CH3CH2CH2C* → CH3CH2CHC* + H* on Al/Cu-terminated θ-CuAl2(101) | rev-vdW-DF2 (remark: not checked against measurements) | reaction energy relative to isolated adsorbed species, without coadsorbate interactions: 0.00 eV